compound & theory & remark & thermochemical reaction threshold ΔE(0 K) [eV] \\
\hline
Cr(CO)$_{3}$⁻ formation through loss of neutral CO in DEA to gaseous Cr(CO)$_{4}$ & r2SCAN-D4//ωB97X-D3(BJ) & not checked against measurements; the double hybrid and the other functionals disagree; a ground state's spin is unsure & 0.36 \\